compound	symmetry	system	theory	remark	result
a Si dangling bond (backed by two O and one Si) near the interface of SiO2 on Si0.75Ge0.25(110) strained to Si	-	1.4 Å into the amorphous SiO2 from interface 1, total charge 0, reaction: Si• + HF → Si-F + H	RPBE	one path at one site in one model; not checked against measurements	energy of the initial state with respect to the neutral dangling bond plus free HF 0.88 eV; energy of the transition state with respect to the neutral dangling bond plus free HF 1.53 eV; final-state energy relative to the isolated neutral dangling bond and gas-phase HF -0.01 eV; reaction energy from isolated reactants to isolated products -0.19 eV
Mg-doped antipolar orthorhombic Pbca ZrO2 with 3.12% Mg on the cation sites and 1.56% charge-compensating O vacancies on the O sites	-	clamped to the polar phase's (111) plane at +2% biaxial strain, in its own lowest orientation, one quasi-random Zr31MgO63 cell	r2SCAN meta-GGA	not checked against measurements	calculated electronic band gap (counting any defect levels) 4.06 eV
interstitial H in non-crystalline In-Ga oxide of metal ratio In:Ga = 1:2	-	180-atom sample no. 4	HSE06 (relaxed in HSE06) + transition-state theory with r²SCAN prefactors	a learned potential made the glass; the activation energy is too high, to judge by measurements	log10(D [cm²/s]) (q = +1, T = 100 °C) -21.9; log10(D [cm²/s]) (q = +1, T = 200 °C) -17.7; log10(D [cm²/s]) (q = +1, T = 300 °C) -14.9; log10(D [cm²/s]) (q = +1, T = 400 °C) -13.0
HfO4Si	I41/amd, no. 141	N-for-O substitution, charge +2, spin 1/2, about C1 symmetry, nucleus: N with 1 O at 1.41 Å, 1 Si at 1.84 Å and 1 Hf at 2.19 Å, part of the defect and with the most spin	DD-PBE0 on HSE06 geometries	a lower, rearranged state exists	¹⁴N Fermi contact hyperfine constant 39.7 MHz; ¹⁴N dipolar HFCC A_dip (A∥ = A_iso + 2A_dip) 42.8 MHz; e²Qq/h (¹⁴N) -6.65 MHz; net spin within the atom's Voronoi cell 0.809 electrons
a-InGaZnO4 model prepared by cooling at 270 K/ps	-	Zn atom (bonded to 4 O; to 5 O without the defect; 3.23 Å from the defect) at an O vacancy holding one H (charge +1; as H on metal; the missing O was bonded to 1 In, 1 Ga and 2 Zn; nearest metals Ga at 1.9 Å, Zn at 2.0 Å, In at 2.1 Å, Zn at 2.6 Å and Ga at 3.5 Å)	r2SCAN meta-GGA	not checked against measurements; a learned potential made the glass; without the cell's charged background, about 0.2 eV higher per unit of positive charge; with the core hole its sign may differ	initial-state ΔBE(Zn 1s) vs. the Zn mean in the defect-free film -0.29 eV; change in the atom's initial-state Zn 1s binding energy on introducing the defect 0.04 eV
(111)-oriented Si slab with one Si-H bond per top atom, to which 1.7 HF per nm² is then added	-	recoil ejection of SiHF2 from the surface, kick along the outward normal to the group SiHF2 as a whole, which has 1 Si-Si bond to the surface and whose Si lies 0.65 Å below the highest atom, 1.15 nm² cell at 0 K	r²SCAN molecular dynamics	not checked against measurements	estimated final outward KE of escaped SiHF2 following a recoil of 4.473 eV 0.16 eV
the gas-phase dissociative electron attachment e⁻ + iPrOH → CH3CHOH⁻ + CH3	-	parent molecule: isopropanol	r²SCAN-D4//ωB97X-D3(BJ)	not checked against measurements	thermochemical threshold at 0 K 3.76 eV
amorphous HfO2 surface with an OH density of 6.7 nm⁻²	-	reaction O-H* + WCl5 → O-WCl4* + HCl, 1.19 nm² cell	r²SCAN+rVV10	not checked against measurements; one patch of a glass that a learned potential made; other bonds change too	reaction energy to the adsorbed products, relative to the separated reactants -2.07 eV; overall energy change of reaction from isolated reactants to isolated products -1.59 eV; ΔE_des (gaseous product) 0.48 eV
CH3C(CH3)N adsorbed on the Mo (111) facet	-	-	rev-vdW-DF2	this method missed its lab check	formation energy w.r.t. CH4(g) + NH3(g) + H2(g) 1.18 eV
polar o-Hf0.5Zr0.5O2 with 12.5% of the cations replaced by Ga and 3.12% of the O sites left vacant as compensation	-	(001) film at 0% biaxial strain, one quasi-random Hf14Zr14Ga4O62 cell	r²SCAN+rVV10	not checked against measurements	tr(ε^S)/3 (static, relative) 23.6; static relative permittivity εr along the film normal at constant strain 27.0; mean high-frequency relative permittivity 4.73; low-frequency dielectric constant along [100], the long axis, at constant strain 19.6; ε22^S (static) 24.2; clamped static relative permittivity along the polar axis c 27.0
4H-CSi	-	Ga-for-C substitution, 4H polytype, hexagonal (h) C site, charge +2, 3 unpaired electrons	r2SCAN meta-GGA	-	off-center displacement of Ga 0.02 Å
gas-phase reaction Pt(CH3)2(CO)2 → Pt(CO)2 + C2H6	-	-	rev-vdW-DF2//PBE0-D3(BJ)	the same calculation in ωB97M-V missed its lab check on main-group barriers	activation enthalpy at 298 K (one step) 170.2 kJ/mol